Computed values

We ran r2SCAN on the Sr-Rh-Sn compound SrRh6Sn6 in Immm, #71 and found that its wavelength (dip in reflectance) is 410 nm and its reflectance (dip in reflectance) is 44 %.